transition-state theory on r2SCAN+rVV10 run on α-cristobalite SiO2(101) at a surface fluorine density of 4.9 nm⁻², ligand transfer F* + SiHCl(CH3)2 → H* + SiFCl(CH3)2, which hands H to a top Si atom (originally bonded to 3 O and 1 F), 1.63 nm² supercell (remark: this method missed its lab check on barriers) finished: log10 of the rate in s⁻¹ at which a free site reacts over the barrier with the gas at 1 Torr, 150 °C = -16.9, log10 of the rate in s⁻¹ at which a free site reacts over the barrier with the gas at 1 Torr, 250 °C = -13.6, log10 of the rate in s⁻¹ at which a free site reacts over the barrier with the gas at 1 Torr, 350 °C = -11.3, log10 k (k in s⁻¹) at 150 °C, starting from the adsorbed state = -9.4, log10 k (k in s⁻¹) at 250 °C, starting from the adsorbed state = -5.5, log10 k (k in s⁻¹) at 350 °C, starting from the adsorbed state = -2.8
DD-PBE0 on HSE06 geometries run on baddeleyite-type HfO2, V_O-Zr_Hf, charge -1, spin 1/2, on the O site with 4 Hf at a mean 2.20 Å, about C1 symmetry, nucleus: Zr with 6 O at 2.12 to 2.28 Å, part of the defect and with the most spin (remark: not checked against measurements) finished: quadrupole interaction constant eQV_zz/h for zirconium-91 = -24.8 MHz